First-principles data

| crystal | space group | case | method | remark | result |
|---|---|---|---|---|---|
| non-crystalline In-Ga oxide of metal composition In:Ga = 1:2 | - | In atom (bonded to 5 O and 1 H; to 6 O without the defect; 2.08 Å from the defect) at an O vacancy holding two H (charge +2; as one H on metal and a hydroxyl; the missing O was bonded to 1 In and 2 Ga; nearest metals Ga at 1.8 Å, In at 2.1 Å, Ga at 2.2 Å, In at 3.3 Å and Ga at 3.6 Å) | r2SCAN | such values missed their lab check, which had only other elements; a learned potential made the glass; the structure isn't a minimum in HSE06 | nuclear quadrupole interaction constant C_Q(¹¹⁵In) 379 MHz; electric field gradient asymmetry parameter 0.16 |
| gaseous InH3 | - | name: indium trihydride | ωB97M-V//ωB97X-D3(BJ) | - | negative of the cation's reorganisation energy from the neutral geometry (cation fragments into a loose complex) -1.03 eV; energy of the relaxed anion relative to the anion at the neutral geometry -0.19 eV |
| amorphous HfO2 with 6.7 OH per nm² | - | tetrakis(dimethylamido)hafnium adsorbed on a full inhibitor layer of pyrrole (bound by pyrrole + OH* → C4H4N* + H2O; 3.3 per nm²), 1.19 nm² cell, gas at 10 Pa | transition-state theory on rev-vdW-DF2//r²SCAN+rVV10 | not checked against measurements; one patch of a glass that a learned potential made; with estimated vibrations | log10(equilibrium coverage) of the molecularly adsorbed species at 250 °C, as a fraction of sites and with reactions neglected -8.0 |
| gas-phase dissociative electron attachment e⁻ + La(tBu)Cl2 → LaCl2 + tBu⁻ | - | - | r²SCAN-D4//ωB97X-D3(BJ) | not checked against measurements | thermochemical threshold E<sub>th</sub>(0 K) 2.49 eV |
| titanium nitride TiN | Fm-3m | shear displacement of 1/2[110] across the (001) slip plane | r2SCAN | not checked against measurements | unstable stacking energy, atoms relaxed only perpendicular to the fault plane 2549 mJ/m²; u<sub>max</sub>/u<sub>slip</sub> on the γ-line, with relaxation only perpendicular to the slip plane 0.5; ideal shear strength (atoms relaxed only normal to the slip plane) 34.77 GPa |
| Cu-Al compound CuAl<sub>2</sub> | I4/mcm | O<sub>i</sub>, most stable position, O coordination: 4 Al, O source: O<sub>2</sub>(g) | RPBE on rescaled r²SCAN geometries | not checked against measurements | energy of solution ΔE<sub>sol</sub> (ZPE not included) -3.27 eV; dissolution energy with r2SCAN zero-point correction -3.23 eV |
| Pt_3 cluster adsorbed on a freestanding MoS<sub>2</sub> monolayer with a top-side S vacancy concentration of 1/16 | - | lowest-energy structure found, unreacted with the surface | r²SCAN+rVV10 | this method missed its lab check; each separated part has a vacancy of its own | cluster binding energy per atom vs. separated adatoms on the surface (positive = bound) -1.18 eV; dissociation energy for loss of one atom as an isolated adatom -1.15 eV |
| Y-Ru-Cd compound Y<sub>4</sub>RuCd | F-43m | r2SCAN-optimized geometry | PBEsol + Boltzmann transport with a constant mean free path | the same calculation in r2SCAN missed its lab check | effective carrier density derived from the magnitude of the averaged Hall coefficient at 295 K 2.58 ×10²² cm⁻³; ratio of Hall mobility to mean free path (in nm) at 295 K 0.390 cm²/Vs |
| substitutional N on the O site at the 90° head-to-tail (011) domain wall of orthorhombic Pca2_1 Hf<sub>0.5</sub>Zr<sub>0.5</sub>O<sub>2</sub> | - | a twin that exchanges b and c, by the operation (a,c,b), cations ordered in planes that alternate along a, charge -1, defect at (0.25, 0.75, 0.75) of the non-polar parent's cell, 3-fold O site, one defect per 75 Å² of wall | r²SCAN+rVV10 | not checked against measurements; the periodic cell distorts the wall's potential step; uncorrected for its images' field, which can attract the wall | defect energy offset between the two domains, magnitude 0.000 eV |
| AlF<sub>3</sub> in the amorphous phase | - | top Al atom (originally bonded to 5 F) carrying 3 CH3 (the surface has 3 F fewer), 1.39 nm² surface cell | r²SCAN+rVV10 | a state may be metastable; one site of one small amorphous model | QTAIM charge of the Al atom 2.50 e; total Bader charge of the ligands -2.26 e; outward displacement Δz of the aluminum atom 0.35 Å; minimum bond length of the Al atom to the surface 1.85 Å; remaining surface coordination of the Al atom, ligands excluded 2 |
| oxidation of the Si–Ge bond in SiGe (modeled by the cluster SiH<sub>2</sub>(GeH<sub>3</sub>)-GeH<sub>3</sub>) by H<sub>2</sub>O<sub>2</sub> combined with HCl in aqueous solution | - | one-step oxidation by 1 molar preassociated etchant with 3 added explicit waters | PBE0-D3(BJ)/SMD//B3LYP-D4 | this method missed its lab check | Gibbs free energy of the reactant complex relative to the separated reactants at 25 °C 29.1 kJ mol⁻¹; Gibbs energy of the transition state relative to the separated reactants (Si-O forms, Ge-O forms, Si-Ge breaks, O-O breaks and H transfer, 25 °C) 121.9 kJ/mol; relative Gibbs energy of the post-reaction complex (25 °C, separated reactants as zero) -380.2 kJ mol⁻¹ |
| anatase TiO2 with 2 Sc for Ti and 2 interstitial Li in 8 formula units | - | lowest arrangement found, stress-free | LDA | the same calculation in r2SCAN+rVV10 missed its lab check; these methods wrongly put other TiO2 phases below rutile | relative energy (rutile = 0) -45.4 meV per formula unit |
| (101)-oriented α-cristobalite SiO<sub>2</sub> with a single-silanol surface concentration of 4.9 × 10¹⁴ cm⁻² | - | Mo atom (in Cl3MoO; bonded to O and 3 Cl, and to O of the surface) of the adsorbed product of the step O-H* + MoOCl4 → O-MoOCl3* + HCl, 0.61 nm⁻² coverage | r²SCAN+rVV10 | the product may have lower forms | interatomic distance between bonded Mo and O atoms 1.65 Å; shortest Mo–Cl bond 2.31 Å; maximum Mo–Cl bond length 2.33 Å; Mo(adsorbate)-O(surface) bond distance 1.84 Å; vertical distance above the highest heavy atom of the adsorbate-free surface 1.7 Å |
| bare Ru(0001) | - | reaction RuO4 → RuO3* + O* at a full inhibitor layer of butanal (bound by butanal → C4H7O* + ½ H2; 3.8 per nm²), less one molecule per cell,, 1.57 nm² cell, gas at 10 Pa | transition-state theory on rev-vdW-DF2//r²SCAN+rVV10 | not checked against measurements; from a constrained structure, not a true saddle; its electronic state is in doubt; the inhibitors move aside, over an unknown barrier; the product can fall back, so it assumes a further step that takes 1 s; with estimated vibrations | log10 of net reaction events per site per second at 150 °C, disregarding competing reactions 1.9; log10 of net reaction events per site per second at 250 °C, disregarding competing reactions 1.6; log10 of net reaction events per site per second at 350 °C, disregarding competing reactions 1.4 |
| amorphous InGaZnO4 | - | In atom (neighbours O at 2.05, 2.07, 2.16 and 2.18 Å; nearest metal Ga at 3.03 Å; 2.17 Å from the defect) at an O vacancy (charge +1; the missing O was bonded to 1 In, 1 Ga and 1 Zn; nearest metals Ga at 1.7 Å, Zn at 2.1 Å, In at 2.2 Å, Zn at 2.8 Å and Zn at 3.0 Å) | LAK on r²SCAN geometries | a learned potential made the glass; this form is never the stable one in HSE06 | local s spin magnetization inside the PAW sphere 0.009 electrons; spin-up minus spin-down p occupancy of the atom's PAW sphere 0.014 electrons; d component of the site-projected spin magnetisation (PAW sphere) 0.008 electrons |
| Pca2_1 ZrO<sub>2</sub> (001) slab in vacuum (6 cation layers) | - | polar axis c, with 2 × (O added as a peroxide) on each face per 27 Å² cell, faces named by its polarization as cut | r²SCAN+rVV10 | not checked against measurements; the film left that phase as it relaxed, and what it became depends on the search; rough, as the bare film leaves this phase | E<sub>ads</sub> per O bound as peroxide (vs. bare film + O<sub>2</sub>, negative if favorable) 0.087 eV |